Simulation summary

Within PET-OMAD-S (machine-learned potential), the (11-20) surface of Al2NP in R3m (6.9 Å film) is found to have a surface energy of 0.63 J/m2. Within DFT (PBE), W2VTiN2 in Imm2 is found to have a formation energy of -0.63 eV/atom.